Calculated properties

| Crystal | System | Functional | Remark | Net spin on the atom (in its Voronoi cell) [electrons] |
|---|---|---|---|---|
| Si-I | fluorine–arsenic complex (F_i–As_Si), charge +1, spin 1/2, about Cs symmetry, nucleus: Si with 4 Si at 2.34 to 2.36 Å, 5.51 Å from the atom with the most spin, mean of 2 alike | r²SCAN on HSE06 geometries | this charge is never the stable one; probably depends on the cell's size | 0.013 |